First-principles data

Hf4CoCuAs2 (space group Pm)
functional: r²SCAN
g(EF): 0.52 per eV per atom

Ag2AlTeSe4 (space group P1)
functional: r2SCAN+rVV10
g(EF): 0.37 per eV per atom

SrIrGa (space group P-6m2)
functional: r²SCAN
g(EF): 0.39 per eV per atom

HfZrTiRh (space group Imm2)
functional: r²SCAN
g(EF): 0.77 per eV per atom

LiCaPt2Si2 (space group P-3m1)
functional: r²SCAN
g(EF): 0.35 per eV per atom

La2Co3 (space group Cmce)
functional: r²SCAN
g(EF): 0.69 per eV per atom

Nb2MnCo3 (space group R-3m)
functional: r²SCAN
g(EF): 0.94 per eV per atom

Ce2UN4 (space group Pbam)
functional: r²SCAN
g(EF): 0.83 per eV per atom

Tm2AlSi2 (space group Immm)
functional: r²SCAN
g(EF): 0.46 per eV per atom

Ca3Ni6Sb5 (space group Pmmn)
functional: r²SCAN
g(EF): 0.59 per eV per atom

MgNiAs (space group P4/nmm)
functional: r²SCAN
g(EF): 0.51 per eV per atom

HoCuIn (space group P-62m)
functional: r²SCAN
g(EF): 0.35 per eV per atom

BiNiTeO6 (space group P-31c)
functional: r2SCAN+U
g(EF): 0.22 per eV per atom

BaNi4Bi12 (space group Im-3)
functional: r2SCAN+rVV10
g(EF): 0.62 per eV per atom

BaLaPd8B2 (space group P6/mmm)
functional: r²SCAN
g(EF): 0.29 per eV per atom

CaNi2Al5 (space group Immm)
functional: r²SCAN
g(EF): 0.33 per eV per atom